## Ca2AuGe [P21/m]
r2SCAN results
elastic constant C46: 1.2 GPa

## La5GeS4 [I4/m, No. 87]
r2SCAN+rVV10 results
elastic constant C16: 26.9 GPa

## TaO2 (tantalum dioxide) [Pbca, No. 61]
r2SCAN results
elastic constant C44: 193 GPa
elastic constant C55: 73.8 GPa
elastic constant C66: 152 GPa

## Sr3Hf2VO9 [C2/m, No. 12]
r2SCAN+U results
elastic constant C44: 108 GPa
elastic constant C55: 113 GPa
elastic constant C66: 93.7 GPa
elastic constant C15: 22.6 GPa
elastic constant C25: -14.7 GPa
elastic constant C35: -1.4 GPa

## Cr3Ni3Rh2 [Immm, No. 71]
r2SCAN results
elastic constant C11: 277 GPa
elastic constant C12: 139 GPa
elastic constant C13: 134 GPa
elastic constant C22: 302 GPa
elastic constant C23: 141 GPa
elastic constant C33: 233 GPa

## HfZr3Si2 [Fmm2, No. 42]
r2SCAN results
elastic constant C44: 85.8 GPa
elastic constant C55: 120 GPa
elastic constant C66: 119 GPa

## MoPd4Au [Pmmm, No. 47]
r2SCAN results
elastic constant C44: 96.4 GPa
elastic constant C55: 44.4 GPa
elastic constant C66: 101 GPa

## AgMnS2 [C2/m, No. 12]
r2SCAN results
remark: elastically unstable
elastic constant C44: -5.6 GPa
elastic constant C55: 12.9 GPa
elastic constant C66: 1.2 GPa
elastic constant C15: 9.7 GPa
elastic constant C25: 6.4 GPa
elastic constant C35: 43.3 GPa